Computed values

monoclinic Sr2Sn4Te5S in #12 by revTPSS (remark: doubtful: it includes the strain energy of another functional's geometry) => energy of mixing from SrSn2Te3 and SrSn2S3 in the Immm structure 12.72 meV/atom